{"compound": "InSn₅", "space_group": "Cmmm, No. 65", "system": "(010)-oriented surface, 7.2 Å thin film", "method": "DFT-HSE06", "remark": "doubtful: it includes the strain energy of another functional's geometry", "surface energy [J/m²]": 0.47}
{"compound": "Pd₅Ag₄", "space_group": "I4/mmm, No. 139", "system": "(100)-oriented surface, 8.4 Å thin film", "method": "DFT-r2SCAN", "surface energy [J/m²]": 1.59}
{"compound": "BaSrMgIn", "space_group": "F4̄3m, No. 216", "system": "(110)-oriented surface, 11.7 Å thin film", "method": "vdW-DF", "remark": "doubtful: it includes the strain energy of another functional's geometry", "surface energy [J/m²]": 0.67}
{"compound": "Pd₄Cu₃Al₂", "space_group": "P3̄m1, No. 164", "system": "(101̄0)-oriented surface, 10.9 Å thin film", "method": "EAM (force field)", "surface energy [J/m²]": 1.51}
{"compound": "In₄PSb₃", "space_group": "R3m, No. 160", "system": "(112̄0)-oriented surface, 6.7 Å thin film", "method": "DFT-HSE06", "remark": "doubtful: it includes the strain energy of another functional's geometry", "surface energy [J/m²]": 0.45}
{"compound": "CuGe₂As₃", "space_group": "Imm2, No. 44", "system": "(100)-oriented surface, 7.9 Å thin film", "method": "DFT-HSE06", "remark": "doubtful: it includes the strain energy of another functional's geometry", "surface energy [J/m²]": 0.63}
{"compound": "PbHg4Se5", "space_group": "Imm2", "system": "(100) surface, 8.8 Å film", "method": "DFT-HSE06", "surface energy [J/m²]": 0.13}
{"compound": "Ta5RhPt4", "space_group": "P4/mmm", "system": "(110) surface, 7.9 Å film", "method": "DFT-PBEsol", "surface energy [J/m²]": 2.90}
{"compound": "VMo₂", "space_group": "I4/mmm, No. 139", "system": "(001)-oriented surface, 9.2 Å thin film", "method": "DFT-HSE06", "remark": "doubtful: it includes the strain energy of another functional's geometry", "surface energy [J/m²]": 4.08}
{"compound": "ZrPt5Zn4", "space_group": "P4/mmm", "system": "(110) surface, 4.1 Å film", "method": "DFT-HSE06", "remark": "doubtful: it includes the strain energy of another functional's geometry", "surface energy [J/m²]": 1.57}
{"compound": "Ti₈C₂N", "space_group": "C2/m, No. 12", "system": "(001)-oriented surface, 13.4 Å thin film", "method": "AM05", "remark": "doubtful: it includes the strain energy of another functional's geometry", "surface energy [J/m²]": 2.08}
{"compound": "InGa₃AsSb₃", "space_group": "R3m, No. 160", "system": "(112̄0)-oriented surface, 10.8 Å thin film", "method": "SOGGA", "remark": "doubtful: it includes the strain energy of another functional's geometry", "surface energy [J/m²]": 0.48}